{"compound": "gaseous HfClBr", "system": "name: bromochlorohafnium", "method": "ωB97M-V//ωB97X-D3(BJ)", "remark": "not checked against measurements; spin-contaminated", "ionization energy without geometry relaxation [eV]": 8.24, "IP_ad [eV]": 7.62, "EA_v [eV]": 1.22, "adiabatic electron affinity EA_ad [eV]": 1.30, "anion VDE [eV]": 1.43}
{"compound": "gaseous AsCl2(NHMe)", "system": "name: dichloro(methylamino)arsine", "method": "CCSD(T)//ωB97X-D3(BJ)", "remark": "not checked against measurements", "ionization energy without geometry relaxation [eV]": 9.88, "adiabatic electron affinity EA_ad [eV]": 1.37, "anion VDE [eV]": 2.92}
{"compound": "gaseous GeH2FCl", "system": "name: chlorofluorogermane", "method": "CCSD(T)//ωB97X-D3(BJ)", "ionization energy without geometry relaxation [eV]": 11.92}
{"compound": "gaseous Ta(NEt)Cl3", "system": "name: trichloro(ethylimido)tantalum", "method": "ωB97M-V//ωB97X-D3(BJ)", "remark": "not checked against measurements", "ionization energy without geometry relaxation [eV]": 9.76, "IP_ad [eV]": 9.20, "EA_v [eV]": 0.83, "adiabatic electron affinity EA_ad [eV]": 1.24, "anion VDE [eV]": 1.83}
{"compound": "gaseous Ga(allyl)", "system": "name: (allyl)gallium", "method": "PBE0-D3(BJ)//ωB97X-D3(BJ)", "remark": "not checked against measurements", "ionization energy without geometry relaxation [eV]": 7.82, "IP_ad [eV]": 7.22}
{"compound": "gaseous Ge(OH)(OiPr)", "system": "name: hydroxo(isopropoxo)germanium", "method": "ωB97M-V//ωB97X-D3(BJ)", "remark": "not checked against measurements", "ionization energy without geometry relaxation [eV]": 9.75, "IP_ad [eV]": 9.14, "adiabatic electron affinity EA_ad [eV]": 0.14, "anion VDE [eV]": 0.31}
{"compound": "gaseous SiMe3(NC4H8)", "system": "name: trimethyl(pyrrolidino)silane", "method": "CCSD(T)//ωB97X-D3(BJ)", "remark": "not checked against measurements", "ionization energy without geometry relaxation [eV]": 8.07, "IP_ad [eV]": 7.38}
{"compound": "gaseous GaCl(NEtMe)", "system": "name: chloro(ethylmethylamido)gallium", "method": "CCSD(T)//ωB97X-D3(BJ)", "remark": "not checked against measurements", "ionization energy without geometry relaxation [eV]": 8.22, "EA_v [eV]": 1.65, "adiabatic electron affinity EA_ad [eV]": 2.37, "anion VDE [eV]": 2.97}
{"compound": "gaseous InCl3(thf)", "system": "name: trichloro(tetrahydrofuran)indium", "method": "B2GP-PLYP-D3(BJ)//ωB97X-D3(BJ)", "remark": "not checked against measurements", "ionization energy without geometry relaxation [eV]": 10.89, "IP_ad [eV]": 9.90, "EA_v [eV]": 0.13, "adiabatic electron affinity EA_ad (anion fragments into a weakly bound complex) [eV]": 1.47, "VDE of the anion (dissociated into weakly bound fragments) [eV]": 3.66}
{"compound": "gaseous CHFBrI", "system": "name: bromofluoroiodomethane", "method": "ωB97M-V//ωB97X-D3(BJ)", "ionization energy without geometry relaxation [eV]": 9.84}
{"compound": "gaseous NH2Br", "system": "name: bromoamine", "method": "ωB97M-V//ωB97X-D3(BJ)", "ionization energy without geometry relaxation [eV]": 9.99}
{"compound": "gaseous In(MeCp)Me2", "system": "name: dimethyl(methylcyclopentadienyl)indium", "method": "B2GP-PLYP-D3(BJ)//ωB97X-D3(BJ)", "remark": "not checked against measurements", "ionization energy without geometry relaxation [eV]": 7.76, "IP_ad [eV]": 7.18, "adiabatic electron affinity EA_ad (anion undergoes rearrangement) [eV]": 0.50, "vertical detachment energy of the rearranged negative ion [eV]": 1.38}
{"compound": "gaseous Si(allyl)Cl3", "system": "name: (allyl)trichlorosilane", "method": "r²SCAN-D4//ωB97X-D3(BJ)", "remark": "not checked against measurements", "ionization energy without geometry relaxation [eV]": 9.44, "IP_ad [eV]": 8.93, "adiabatic electron affinity EA_ad [eV]": 0.56, "anion VDE [eV]": 2.65}
{"compound": "gaseous In(OiPr)3", "system": "name: triisopropoxoindium", "method": "PBE0-D3(BJ)//ωB97X-D3(BJ)", "remark": "not checked against measurements", "ionization energy without geometry relaxation [eV]": 8.97, "IP_ad [eV]": 8.35, "adiabatic electron affinity EA_ad [eV]": 1.40, "anion VDE [eV]": 2.37}
{"compound": "gaseous MoCl3(NEtMe)", "system": "name: trichloro(ethylmethylamido)molybdenum", "method": "PBE0-D3(BJ)//ωB97X-D3(BJ)", "remark": "not checked against measurements", "ionization energy without geometry relaxation [eV]": 7.79, "IP_ad [eV]": 7.38, "EA_v [eV]": 1.26, "adiabatic electron affinity EA_ad [eV]": 2.03, "anion VDE [eV]": 2.96}
{"compound": "gaseous MgClI", "system": "name: chloroiodomagnesium", "method": "r²SCAN-D4//ωB97X-D3(BJ)", "remark": "this method's mean absolute error is over its lab check's limit", "ionization energy without geometry relaxation [eV]": 9.72}
{"compound": "gaseous WOF", "system": "name: fluorooxotungsten", "method": "CCSD(T)//ωB97X-D3(BJ)", "remark": "not checked against measurements", "ionization energy without geometry relaxation [eV]": 9.44, "IP_ad [eV]": 8.80, "EA_v [eV]": 1.76}
{"compound": "gaseous PH2(iPr)", "system": "name: isopropylphosphine", "method": "r²SCAN-D4//ωB97X-D3(BJ)", "remark": "this method's mean absolute error is over its lab check's limit", "ionization energy without geometry relaxation [eV]": 9.10}
{"compound": "gaseous SrCp", "system": "name: (cyclopentadienyl)strontium", "method": "B2GP-PLYP-D3(BJ)//ωB97X-D3(BJ)", "remark": "not checked against measurements", "ionization energy without geometry relaxation [eV]": 4.94, "IP_ad [eV]": 4.89, "EA_v [eV]": 0.66, "adiabatic electron affinity EA_ad [eV]": 0.75, "anion VDE [eV]": 0.76}
{"compound": "gaseous [GaI3]2", "system": "name: gallium triiodide dimer", "method": "ωB97M-V//ωB97X-D3(BJ)", "ionization energy without geometry relaxation [eV]": 9.20}
{"compound": "gaseous SOBr", "system": "name: bromooxosulfur", "method": "B2GP-PLYP-D3(BJ)//ωB97X-D3(BJ)", "remark": "not checked against measurements", "ionization energy without geometry relaxation [eV]": 9.45, "IP_ad [eV]": 9.34, "EA_v [eV]": 1.57}
{"compound": "gaseous NiH2", "system": "name: nickel dihydride", "method": "ωB97M-V//ωB97X-D3(BJ)", "remark": "not checked against measurements; a ground state's spin is unsure; spin-contaminated", "ionization energy without geometry relaxation [eV]": 9.94}
{"compound": "gaseous TiCpH2", "system": "name: (cyclopentadienyl)dihydridotitanium", "method": "r²SCAN-D4//ωB97X-D3(BJ)", "remark": "not checked against measurements", "ionization energy without geometry relaxation [eV]": 7.33, "first adiabatic ionization energy (cation relaxes to a rearranged structure) [eV]": 6.32, "EA_v [eV]": 0.75, "adiabatic electron affinity EA_ad [eV]": 0.98, "anion VDE [eV]": 1.15}
{"compound": "gaseous TiClBr", "system": "name: bromochlorotitanium", "method": "r²SCAN-D4//ωB97X-D3(BJ)", "ionization energy without geometry relaxation [eV]": 8.21}